Calculated properties

When BiTiW [P4/nmm, No. 129] is calculated with r2SCAN, the bulk elastic modulus is 57 GPa. When AgF6FeRb2 [Fm-3m, No. 225] is calculated with r2SCAN+U, the bulk elastic modulus is 55 GPa.